Crystal; Symmetry; System; Functional; Remark; Result
SrAg2AlSb; I4mm; Na substituting for Sr, 1 in 5; LDA; -; DOS within ~0.4 eV of E_F 0.300 states/eV per atom
CdAgZn2; Fm-3m, No. 225; -; PBE; -; DOS within ~0.4 eV of E_F 0.196 states/eV per atom
NiCuSb2; P-3m1, No. 164; -; r2SCAN; -; DOS within ~0.4 eV of E_F 0.375 states/eV per atom
ordered TaW0.5Mo0.5P2; Cm, No. 8; substitutional arsenic impurity at the phosphorus site (next to 2 Mo and 4 Ta), x_As = 25%; PBEsol; -; DOS within ~0.4 eV of E_F 0.416 states/eV per atom
Ta6CN2; P312, No. 149; neutral tantalum vacancy, 27-site supercell; rev-vdW-DF2; -; DOS within ~0.4 eV of E_F 0.373 states/eV per atom
ordered Ba0.5Sr0.5NbO3; Cmmm, No. 65; neutral oxygen vacancy (site 2 of 2), 30-site supercell; PBEsol; -; DOS within ~0.4 eV of E_F 0.311 states/eV per atom
Rb2PdAgF6; I4/mmm, No. 139; neutral fluorine vacancy, 30-site supercell; PBEsol; -; DOS within ~0.4 eV of E_F 0.219 states/eV per atom
SrAu5; P6/mmm, No. 191; -; r2SCAN; -; DOS within ~0.4 eV of E_F 0.335 states/eV per atom
ordered Ge0.5Si0.5N; I-42d, No. 122; -; LDA; -; DOS within ~0.4 eV of E_F 0.108 states/eV per atom
NbWS2Te2; P3m1, No. 156; -; vdW-DF-cx; doubtful; DOS within ~0.4 eV of E_F 0.463 states/eV per atom
Mo3ReS4Te4; Pm, No. 6; neutral sulfur self-interstitial, 24-site supercell; LDA; -; DOS within ~0.4 eV of E_F 0.227 states/eV per atom
SrCuP; P6_3/mmc, No. 194; substitutional lead impurity at the copper site, 1-in-8 replacement; PBEsol; -; DOS within ~0.4 eV of E_F 0.209 states/eV per atom
YSc5N6; P-3m1; Al substituting for Sc (site 3 of 3), 1 in 15; PBEsol; -; DOS within ~0.4 eV of E_F 0.038 states/eV per atom
ZrTaB4; P6/mmm, No. 191; neutral oxygen interstitial defect, 24-site supercell; WC; -; DOS within ~0.4 eV of E_F 0.208 states/eV per atom
FeI2; P-3m1, No. 164; neutral hydrogen interstitial defect, 24-site supercell; optB88-vdW; -; "DOS within ~0.4 eV of E_F 0.652 states/eV per atom; spin polarisation in the vicinity of the Fermi level -23.92 %; net spin magnetisation per cell 0.470 μ_B; highest spin moment of any atom 3.451 μ_B"
Na2IrO3; C2/m; Al substituting for Ir, 25% Al; PBEsol; doubtful; "DOS within ~0.4 eV of E_F 0.443 states/eV per atom; spin polarisation in the vicinity of the Fermi level -29.60 %; net spin magnetisation per cell 3.118 μ_B"